{"compound": "NiSeS", "space_group": "P2/m", "system": "(001)-oriented surface", "method": "PET-MAD (on structures that it relaxed, not DFT)", "barrier to splitting gaseous H2O by a learned potential, which relaxed the structures [eV]": 1.50, "barrier to splitting adsorbed H2O by a learned potential, which relaxed the structures [eV]": 1.84}